DFT results

We ran DFT-LDA on orthorhombic ordered Ge₀.₅Si₀.₅O₂ (Pmmm) (remark: doubtful: it includes the strain energy of another functional's geometry) and found that its formation energy is -2.51 eV/atom.
We ran DFT-LDA on Sb4N6S (Pnnm) (remark: doubtful: it includes the strain energy of another functional's geometry) and found that its formation energy is 0.77 eV/atom.
When Zn8Pb (I4/mmm) is calculated with HSE06 hybrid DFT, the formation energy is 0.10 eV/atom.
When tetragonal Pb₂Sn₂STe₃ (P4mm) is calculated with DFT (PBEsol), the formation energy is -0.31 eV/atom.
When orthorhombic InGa₃PNAs₂ (Pmm2) is calculated with PET-OMAD-S (machine-learned potential), the formation energy is -0.16 eV/atom.
We ran HSE06 hybrid DFT on Fe3SnTe2 (P63/mmc) (remark: doubtful: it includes the strain energy of another functional's geometry) and found that its formation energy is 0.04 eV/atom.
We ran r²SCAN+rVV10 on orthorhombic MoSnSe₄ (Imm2) and found that its formation energy is -0.27 eV/atom.
We ran DFT (PBEsol) on tetragonal Sc₅Bi₄S (I4/mmm) and found that its formation energy is -0.92 eV/atom.
We ran DFT-LDA on monoclinic Y₂TiMoCSi₂ (Cm) (remark: doubtful: it includes the strain energy of another functional's geometry) and found that its formation energy is -0.66 eV/atom.
We ran MACE-MPA-0 (machine-learned potential) on trigonal CuZnSi₂O₆ (P3m1) and found that its formation energy is -1.62 eV/atom.
When Sr4Pd2Au (R-3m) is calculated with DFT (PBEsol), the formation energy is -0.48 eV/atom.
When rhombohedral CdAl₄Sb₄Se (R3m) is calculated with r2SCAN meta-GGA, the formation energy is -0.37 eV/atom.
We ran revTPSS on Mn2Au3 (I4/mmm) (remark: doubtful: it includes the strain energy of another functional's geometry) and found that its formation energy is -0.07 eV/atom.
When Pt2CuAl4 (R-3m) is calculated with HSE06 hybrid DFT (remark: doubtful: it includes the strain energy of another functional's geometry), the formation energy is -0.90 eV/atom.
We ran OFR2 on WTiSe4 (Cmmm) and found that its formation energy is -0.60 eV/atom.
We ran DFT-LDA on orthorhombic Zr₃Ni₄Ge₄ (Immm) (remark: doubtful: it includes the strain energy of another functional's geometry) and found that its formation energy is -0.80 eV/atom.
We ran SevenNet-0 (machine-learned potential) on monoclinic Ag₇Ni (C2/m) and found that its formation energy is 0.09 eV/atom.
We ran DFT (PBEsol) on tetragonal Au₂CuSbS₄ (I4̄2m) and found that its formation energy is -0.03 eV/atom.
We ran LAK on monoclinic Lu₂TaNbN₄O₂ (Pm) (remark: doubtful: it includes the strain energy of another functional's geometry) and found that its formation energy is -2.08 eV/atom.
We ran r²SCAN+D3(BJ) on orthorhombic titanium triselenide (TiSe₃) (Cmcm) and found that its formation energy is -0.96 eV/atom.
When NdCuIn3 (I4mm) is calculated with DFT (PBEsol), the formation energy is -0.34 eV/atom.
When rhombohedral Na₂Sb₂SeS₃ (R3̄m) is calculated with DFT-LDA (remark: doubtful: it includes the strain energy of another functional's geometry), the formation energy is -0.77 eV/atom.
When Hg2SnS2Te (I4/mmm) is calculated with SCAN (remark: doubtful: it includes the strain energy of another functional's geometry), the formation energy is -0.05 eV/atom.
We ran rSCAN on tetragonal Ba₂Au₅Sb₂P (P4̄m2) (remark: doubtful: it includes the strain energy of another functional's geometry) and found that its formation energy is -0.52 eV/atom.
When K2WF6 (P-62m) is calculated with r2SCAN meta-GGA, the formation energy is -2.49 eV/atom.
We ran MACE-MPA-0 (machine-learned potential) on Co4SiGe (Pmc21) and found that its formation energy is -0.30 eV/atom.
When orthorhombic K₂CoTe₂ (Ibam) (spins ferromagnetic) is calculated with DFT (PBEsol), the formation energy is -0.51 eV/atom.
When TaPtSe4 (P-3m1) (P-3m1 order with 50% unlike pairs) is calculated with rev-vdW-DF2, the formation energy is -0.48 eV/atom.
We ran PET-OMat-S (machine-learned potential) on Ba2VInAl2S8 (P-42m) and found that its formation energy is -1.29 eV/atom.
When TaCo3Si5 (I-4m2) is calculated with DFT (PBEsol), the formation energy is -0.55 eV/atom.
We ran AM05 on tetragonal Zr₃In₂Ga (P4/mmm) (remark: doubtful: it includes the strain energy of another functional's geometry) and found that its formation energy is -0.45 eV/atom.
When Sr3V2Se7 (I4/mmm) is calculated with GAM, the formation energy is -0.77 eV/atom.